Crystal & Case & Functional & Result \\
\hline
polar orthorhombic (Pca21) ZrO$_{2}$ with Ba on 3.12% of the cation sites and compensating vacancies on 1.56% of the O sites & at zero stress, one Zr$_{31}$BaO$_{63}$ SQS realization, spatially uniform switching, roles of polar and spacer layers exchanged & r2SCAN+rVV10 & volume per cation site (at the transition state) 34.42 Å³; theoretical band gap (at the transition state) 4.25 eV \\
Mg/V co-substituted wurtzite AlN with cation-site fractions of 8.33% Mg and 4.17% V & zero stress, one Al$_{42}$Mg$_{4}$V$_{2}$N$_{48}$ special quasirandom structure (SQS) & r2SCAN+rVV10 & volume per cation site 21.15 Å³; c/a ratio 1.594; mean internal parameter u 0.3828 \\
polar orthorhombic (Pca21) HfO$_{2}$ with Ba on 3.12% of the cation sites and compensating vacancies on 1.56% of the O sites & (001) growth plane, +2% biaxial strain, disorder represented by a single quasi-random Hf$_{31}$BaO$_{63}$ supercell & r2SCAN+rVV10 & volume per cation site 34.39 Å³; mean polar displacement of the anions from their fluorite sites 0.263 Å; mean in-plane stress (positive if tensile) 8.0 GPa \\
polar orthorhombic (Pca21) HfO$_{2}$ with Mg on 3.12% of the cation sites and compensating vacancies on 1.56% of the O sites & (001) film with ε$_{xx}$ = ε$_{yy}$ = -3% in the film plane, one Hf$_{31}$MgO$_{63}$ SQS supercell, homogeneous reversal, former spacer layers carrying the polarization afterwards and former polar layers acting as spacers & r2SCAN+rVV10 & volume per cation site (at the transition state) 31.72 Å³; theoretical band gap (at the transition state) 4.49 eV \\
cubic zinc-blende ZnO with 8.33% of the cations substituted by Ca & zero stress, one Zn$_{44}$Ca$_{4}$O$_{48}$ special quasirandom structure (SQS) & r2SCAN+rVV10 & volume per cation site 24.12 Å³ \\
polar Pca2₁ HfO$_{2}$ with cation-site fractions of 6.25% Sc and 6.25% Nb & zero stress, one Hf$_{28}$Sc$_{2}$Nb$_{2}$O$_{64}$ special quasirandom structure (SQS) & r2SCAN+rVV10 & volume per cation site 32.92 Å³; mean polar displacement of the anions from their fluorite sites 0.286 Å \\
Al$_{0.75}$Sc$_{0.25}$N (wurtzite), La content 16.7% of cation sites & (0001) growth plane, +3% biaxial strain, disorder represented by a single quasi-random Al$_{28}$Sc$_{12}$La$_{8}$N$_{48}$ supercell & r2SCAN+rVV10 & volume per cation site 26.09 Å³; c/a ratio 1.449; mean internal parameter u 0.4082; mean in-plane stress (positive if tensile) 5.3 GPa \\
polar orthorhombic (Pca21) Hf$_{0.5}$Zr$_{0.5}$O$_{2}$ with La on 6.25% of the cation sites and compensating vacancies on 1.56% of the O sites & coherent with the (111) plane of the polar phase at -1% biaxial strain, in its own most stable orientation, one SQS supercell (Hf$_{15}$Zr$_{15}$La$_{2}$O$_{63}$) & r2SCAN+rVV10 & volume per cation site 33.83 Å³; mean in-plane stress (positive if tensile) -3.5 GPa \\
GaN (wurtzite), La content 8.33% of cation sites & (0001) growth plane, +1% biaxial strain, disorder represented by a single quasi-random Ga$_{44}$La$_{4}$N$_{48}$ supercell & r2SCAN+rVV10 & volume per cation site 24.31 Å³; c/a ratio 1.590; mean internal parameter u 0.3815; mean in-plane stress (positive if tensile) 3.6 GPa \\
tetragonal (P42/nmc) ZrO$_{2}$ doped with 6.25 at.% Ti (cation basis) & coherent with the (111) plane of the polar phase at 0% biaxial strain, in its own most stable orientation, one SQS supercell (Zr$_{30}$Ti$_{2}$O$_{64}$) & r2SCAN+rVV10 & volume per cation site 33.63 Å³; mean in-plane stress (positive if tensile) 0.3 GPa \\
AlN (wurtzite), Gd content 33.3% of cation sites & (0001) growth plane, 0% biaxial strain, disorder represented by a single quasi-random Al$_{32}$Gd$_{16}$N$_{48}$ supercell & r2SCAN+rVV10 & volume per cation site 25.44 Å³; c/a ratio 1.563; mean internal parameter u 0.3894; mean in-plane stress (positive if tensile) 0.0 GPa \\
GaN (wurtzite), B content 4.17% of cation sites & (0001) growth plane, -3% biaxial strain, disorder represented by a single quasi-random Ga$_{46}$B$_{2}$N$_{48}$ supercell & r2SCAN+rVV10 & volume per cation site 21.07 Å³; c/a ratio 1.705; mean internal parameter u 0.3689; mean in-plane stress (positive if tensile) -15.5 GPa \\